At the r2SCAN on r2SCAN+rVV10 geometries level, an N atom (bonded to H, N and C) of intact adsorbed benzotriazole on clean Ge(100)-p(2×2) with buckled dimers (coverage 0.78 per nm²) (remark: less sure, as electrons probably drifted into a level that the hole pulls down) shows a Bader charge on core-ionised N, counting the hole's positive charge of -0.95 e and an adsorbate Bader electron gain in the core-hole state (overstates charge transfer) of 0.41.